formula & space group & functional & mean Eu Bader volume [Å^3] & mean Ta Bader volume [Å^3] & mean O Bader volume [Å^3] \\
\hline
monoclinic EuTaO4 & C2/c & DFT (r2SCAN) & 14.3 & 9.6 & 13.1 \\